DFT results

formula  system  functional  remark  smallest bond length d(Mo–O) [Å]  largest bond length d(Mo–O) [Å]  shortest Mo–O_surf bond distance [Å]  maximum bond length r_max(Mo–O_surf) [Å]  vertical distance above the highest heavy atom of the adsorbate-free surface [Å]
hydroxylated monoclinic HfO2(-111), with 2.3 terminal OH and 2.3 bridging OH per nm²  Mo atom (in MoO2; bonded to 2 O, and to 3 O of the surface) of the adsorbed product of the step O-H* + O-MoO2Cl* → (O)2MoO2* + HCl (earlier: MoO2Cl2 binds at O-H and loses Cl as HCl), coverage 0.76 per nm²  r2SCAN+rVV10  the product may have lower forms  1.68  1.83  1.81  2.41  0.8